Formula & Space group & Case & Method & Remark & net spin moment [Bohr magnetons per atom] & experiment \\
\hline
trigonal N2PU2(10-11) surface & P-3m1, #164 & 8.7 Å thick film & PBEsol & - & 0.55 & - \\
FeGeOSe & Pca21 & sheet, 2 layers & HSEsol & not the ground state & 1.00 & - \\
Fe2Pt2V & - & thin (001)-oriented layer, ~8 Å slab cut parallel to {110} of the tetragonal parent structure, with Ir occupying the outermost Pt sites & mBEEF & doubtful & 1.02 & - \\
tetragonal AlFe5V4(110) surface & P4/mmm, #123 & 4.0 Å thick film & PBEsol & doubtful & 0.15 & - \\
TlCdCrCl6 & P312 & (11-20) surface, 9.7 Å film & optB88-vdW & - & 0.33 & - \\
cubic AlCo2Mn & Fm-3m, #225 & - & PBEsol+SOC & - & 1.00 & saturation moment per atom 1.01 μB (bulk) \\
Br6Cs2Mn & - & thin (111)-oriented layer, around 12 Å in thickness, indices relative to the ordered structure's axes, outermost Cs exchanged for K & HSE06 & - & 0.33 & - \\
Mn5Co & Cmmm & (100) surface, 7.0 Å film & PBEsol & doubtful & 1.28 & - \\